{"compound": "monoclinic P21/c ZrO2 co-doped with Mg (6.25%) and Ta (12.5%) on the cation sublattice", "system": "stress-free, one quasi-random Zr26Ta4Mg2O64 cell", "method": "DFT-r2SCAN", "⟨ε^S⟩, static relative permittivity": 20.7, "lowest principal static κ at fixed strain": 17.0, "middle eigenvalue of the static dielectric tensor at fixed strain": 21.5, "maximum principal value of the clamped static dielectric tensor (constant strain)": 23.5}
{"compound": "solid Co(C7H10N2)2(C8H5F3NO)2 (C7H10N2 has SMILES CN(C)c1ccncc1, C8H5F3NO has SMILES [O-]C(=Cc1ccccn1)C(F)(F)F)", "system": "molecular crystal, space group P-1, 1 formula unit per primitive cell", "method": "rev-vdW-DF2", "remark": "this method missed its lab check on differences between like compounds; a free molecule has an imaginary mode", "zero-point energy difference (gas − solid) [kJ/mol]": -5.6}
{"compound": "amorphous gallium zinc oxide with an atomic Ga:Zn ratio of 5:1", "system": "Ga atom (bonded to 4 O; 2.88 Å from the defect) at an O vacancy (charge +2; the missing O was bonded to 3 Ga; nearest metals Ga at 2.3 Å, Ga at 2.3 Å, Ga at 2.9 Å, Ga at 3.0 Å and Zn at 3.3 Å)", "method": "LAK on r2SCAN geometries", "remark": "such values missed their lab check; a learned potential made the glass; includes a lasting rearrangement of the glass", "gallium-71 quadrupolar coupling C_Q [MHz]": -14.3}
{"compound": "SiO2(101) (α-cristobalite, 4.9 single silanols/nm²)", "system": "band of the N-C stretch of CH2 bonded to C and N (mixed with the N-C stretch of CH3 bonded to N; one mode per cell) at the reacting site before the step O-Hf(NEtMe)(OH)2* + H2O → O-Hf(OH)3* + HNEtMe (earlier: Hf(NEtMe)4 binds at O-H and loses NEtMe as HNEtMe, then H2O replaces the grafted group's NEtMe with OH, releasing HNEtMe (twice)), 1.6 nm² cell", "method": "DFT-PBEsol", "remark": "not checked against measurements", "IR intensity per cell with the field normal to the surface [km/mol]": 7.5}
{"compound": "hydroxylated wurtzite ZnO(0001), with 5.6 bridging OH per nm²", "system": "reaction O-GaCl2* + H2O → O-GaCl(OH)* + HCl (co-reactant's ligand exchange; following O-H* + GaCl3 → O-GaCl2* + HCl; the grafted Ga is bonded to one O and one OH of the surface), 1.08 nm² cell", "method": "ωB97M-V//r2SCAN+rVV10", "remark": "r2SCAN+rVV10 missed its lab check on barriers; the barrier may be largely the molecule's release from another site; the polar slab has an unscreened field; the products lie above the transition state; the reference surface relaxed to a lower form; the saddle covers only part of the step", "Ea from the adsorbed state [eV]": 1.44, "ΔE‡ measured from the infinitely separated reactants [eV]": 0.32}
{"compound": "HfZrO4", "space_group": "Pc", "system": "F on O's site next to Sc on Hf's site, an ordered alloy, in its lowest form at each charge", "method": "DFT-HSE06", "remark": "not checked against measurements", "formation energy relative to the unstrained crystal at -1.5% hydrostatic volume strain, defect charge 0 [meV]": 6, "formation energy relative to the unstrained crystal at +1.5% hydrostatic volume strain, defect charge 0 [meV]": -10, "ΔE_form (-2% biaxial strain, (001) plane, q = 0) [meV]": -32, "ΔE_form (+2% biaxial strain, (001) plane, q = 0) [meV]": -2, "change in defect formation energy at -1% strain under uniaxial stress along [100], charge state 0 [meV]": -4, "change in defect formation energy at +1% strain under uniaxial stress along [100], charge state 0 [meV]": 1}
{"compound": "zinc-blende GaAs", "system": "Fe_{i}, charge +1, 3 unpaired electrons", "method": "r2SCAN + T-matrix", "remark": "not checked against measurements; the defect's scattering is probably a little low; a charged defect's resonance can depend on the cell's size; leaves out scattering by the defect's spin or reorientation", "minimum resonant phonon-scattering frequency, sharp or broad, from the phase shifts δ(ω) [THz]": 1.5}
{"compound": "heterobilayer with ZrS2 on top of polar CuInP2Se6", "system": "√3×√3 on 1×1 cells, rotated by 30°, the polar layer strained to fit, the polar layer's dipole towards ZrS2, which lies on its side with the Cu", "method": "r2SCAN+rVV10", "remark": "not checked against measurements", "VBM relative to the vacuum level above, at Γ of the folded supercell Brillouin zone [eV]": -5.695, "layer-projected weight of the valence band maximum (VBM) on layer 1 from the bottom [%]": 100, "layer-projected weight of the valence band maximum (VBM) on layer 2 from the bottom [%]": 0.00, "EC − E_vac,top at M (supercell folded Brillouin zone) [eV]": -5.290, "share of the CBM partial charge density in layer 1 from the bottom [%]": 2, "share of the CBM partial charge density in layer 2 from the bottom [%]": 98}
{"compound": "amorphous indium zinc oxide with an atomic In:Zn ratio of 1:1", "system": "O atom (neighbours In at 2.01 Å (which has 4 O), In at 2.07 Å (6 O), In at 2.10 Å (6 O)), defect-free, quenched sample 7", "method": "LAK ΔSCF on r2SCAN geometries", "remark": "not checked against measurements; a learned potential made the glass", "O 1s XPS binding energy shift vs. the mean over O atoms in the defect-free film [eV]": 0.06}
{"compound": "amorphous indium zinc oxide with an atomic In:Zn ratio of 2:1", "system": "hydroxyl's O at interstitial H (charge +1)", "method": "r2SCAN with half a core hole", "remark": "such values missed their lab check; a learned potential made the glass; some sites aren't minima in HSE06; some sites include a lasting rearrangement of the glass", "1σ width of the distribution of O K-edge spectral centroids over 32 absorbing sites [eV]": 0.21, "E_centroid (O K-edge XAS, 528–548 eV, 1 eV broadening, calibrated to expt. ZnO peak, avg. of the 5 sites bonded to 2 In) [eV]": 539.92, "centre of gravity of the oxygen K-edge absorption spectrum in the range 528–548 eV (broadened by 1 eV, calibrated to the experimental ZnO peak), mean for the 10 sites with 2 In and 1 Zn nearest neighbours [eV]": 539.95, "E_centroid (O K-edge XAS, 528–548 eV, 1 eV broadening, calibrated to expt. ZnO peak, avg. of the 10 sites bonded to 3 In) [eV]": 539.84, "centre of gravity of the oxygen K-edge absorption spectrum in the range 528–548 eV (broadened by 1 eV, calibrated to the experimental ZnO peak), mean for the 3 sites with 1 In and 1 Zn nearest neighbours [eV]": 539.75, "centre of gravity of the oxygen K-edge absorption spectrum in the range 528–548 eV (broadened by 1 eV, calibrated to the experimental ZnO peak), mean for the 4 sites with 1 In and 2 Zn nearest neighbours [eV]": 539.83}
{"compound": "C1 N4 Si2", "space_group": "Aea2", "system": "La_{Si}", "method": "DD-RSH-CAM", "remark": "the carriers may be the host's own; this method missed its lab check on levels", "zero-phonon line for electron capture in charge state 0 [eV]": 5.33, "relaxation energy E_rel (electron capture, initial charge 0) [eV]": 1.36, "average phonon energy ⟨ħω⟩ for electron trapping at a defect of charge 0 [meV]": 90, "classical ΔEb for nonradiative electron capture at charge 0 [eV]": 2.90, "emission peak energy for radiative electron capture in charge state 0 [eV]": 3.97, "emission linewidth at 300 K for electron capture by the 0 charge state [eV]": 0.85}
{"compound": "β-Si3N4(10-10) with 4.5 NH2 and 4.5 NH per nm²", "system": "band of the N-H stretch of NH bonded to two Si (2 modes per cell) at the reacting site before the step N-H* + Hf(NMe2)4 → N-Hf(NMe2)3* + HNMe2, 1.3 nm² cell", "method": "DFT-PBEsol", "remark": "not checked against measurements; rough, from few k-points", "sum of the two in-plane components of the infrared intensity per cell [km/mol]": 150}